{"compound": "BaSr2P2O8", "space_group": "R-3m, no. 166", "method": "derived from AFQMC on cohesion (with the RPA's size correction)", "correlation contribution to the cohesive energy [eV per atom]": 1.99}
{"compound": "Ca3P2O8", "space_group": "R-3m, no. 166", "method": "derived from AFQMC on cohesion (with the RPA's size correction)", "correlation contribution to the cohesive energy [eV per atom]": 1.94}
{"compound": "SbSiTe3", "space_group": "R-3, no. 148", "method": "derived from AFQMC on cohesion (with the RPA's size correction)", "correlation contribution to the cohesive energy [eV per atom]": 2.06}
{"compound": "Rb3Te2S", "space_group": "P-62m, no. 189", "method": "derived from AFQMC on cohesion (with the RPA's size correction)", "correlation contribution to the cohesive energy [eV per atom]": 1.12}
{"compound": "BaSn3S4", "space_group": "R-3m", "method": "derived from AFQMC on cohesion (with the RPA's size correction)", "correlation contribution to the cohesive energy [eV per atom]": 2.05}
{"compound": "Rb3AsS4", "space_group": "I-43m", "method": "derived from AFQMC on cohesion (with the RPA's size correction)", "correlation contribution to the cohesive energy [eV per atom]": 1.39}
{"compound": "InCd2AgSe4", "space_group": "I-42m, no. 121", "method": "derived from AFQMC on cohesion (with the RPA's size correction)", "correlation contribution to the cohesive energy [eV per atom]": 1.25}
{"compound": "cubic AlKO2", "method": "derived from AFQMC on cohesion (with the RPA's size correction)", "correlation contribution to the cohesive energy [eV per atom]": 1.61}
{"compound": "SiSb", "space_group": "P-6m2", "method": "derived from AFQMC on cohesion (with the RPA's size correction)", "correlation contribution to the cohesive energy [eV per atom]": 1.95}
{"compound": "ZnBa2TeO6", "space_group": "Fm-3m, no. 225", "method": "derived from AFQMC on cohesion (with the RPA's size correction)", "correlation contribution to the cohesive energy [eV per atom]": 2.15}
{"compound": "rock-salt SrTe", "space_group": "Fm-3m, no. 225", "method": "derived from AFQMC on cohesion (with the RPA's size correction)", "correlation contribution to the cohesive energy [eV per atom]": 1.13}
{"compound": "rock-salt BaSe", "method": "derived from AFQMC on cohesion (with the RPA's size correction)", "correlation contribution to the cohesive energy [eV per atom]": 1.29}
{"compound": "ZnMg2O3", "space_group": "P-3m1, no. 164", "method": "derived from AFQMC on cohesion (with the RPA's size correction)", "correlation contribution to the cohesive energy [eV per atom]": 1.54}
{"compound": "MgCaSi", "space_group": "Pnma, no. 62", "method": "derived from AFQMC on cohesion (with the RPA's size correction)", "correlation contribution to the cohesive energy [eV per atom]": 1.31}
{"compound": "BeGeN2", "space_group": "Pna21, no. 33", "method": "derived from AFQMC on cohesion (with the RPA's size correction)", "correlation contribution to the cohesive energy [eV per atom]": 2.06}
{"compound": "Ba2Sr(PO4)2", "space_group": "R-3m", "method": "derived from AFQMC on cohesion (with the RPA's size correction)", "correlation contribution to the cohesive energy [eV per atom]": 2.01}